DFT results

PET-MAD, by classical dynamics gives KNa2CuO2 (I4mm) (element: Na, temperature: 600, vacancies: 2) (remark: an upper limit) a log₁₀ of the sodium self-diffusion coefficient (or its upper limit) from molecular dynamics with a universal machine-learning potential at 600 K with 2% of Na sites vacant of -6.89 cm²/s and a log₁₀ of the MD-simulated 600 K Na ionic conductivity σ (Na vacancy fraction 2%, universal MLIP, may be an upper limit) of -2.12 S/cm. PET-MAD, by classical dynamics gives NaZnAlF₆ (No. 74) (element: Na, temperature: 600, vacancies: 2) (remark: an upper limit) a log₁₀ of the sodium self-diffusion coefficient (or its upper limit) from molecular dynamics with a universal machine-learning potential at 600 K with 2% of Na sites vacant of -6.40 cm²/s and a log₁₀ of the MD-simulated 600 K Na ionic conductivity σ (Na vacancy fraction 2%, universal MLIP, may be an upper limit) of -1.96 S/cm.